Calculated properties

Calculations on the PdNi3B2(110) surface in Fmm2, No. 42 (3.7 Å film) with DFT-HSE06 yield an electron work function of 4.7 eV.

With rev-vdW-DF2, we obtain for Zr2NbAu in P4/mmm, No. 123 an average DOS within approximately ±0.2 eV of the Fermi level of 1.004 states/eV per atom and a mean Fermi speed of 3.704 10⁵ m/s.